compound	symmetry	case	theory	remark	result
monoclinic hafnium oxide	P21/c, #14	point defect W_Hf	PBE0	some electrons of W_Hf(-3) may be the host's own	metastable (2-/3-) triple acceptor level above the valence band 5.68 eV
monoclinic zirconia	P21/c, #14	Sc_Zr–Ge_Zr center	DFT-r2SCAN	-	metastable (-/2-) double acceptor level above the valence band 3.29 eV; metastable (2-/3-) triple acceptor level above the valence band 3.06 eV
HfZrO4	Pc	La on Hf's site next to La on Hf's site, an ordered alloy	DFT-HSE06	the host may rearrange around La_Hf–La_Hf(0); La_Hf–La_Hf can rearrange into a lower defect	metastable (+/0) donor level above the valence band 0.53 eV; metastable (+/0) donor level below the conduction band 5.05 eV; metastable (0/-) acceptor level above the valence band 1.36 eV; metastable (0/-) acceptor level below the conduction band 4.22 eV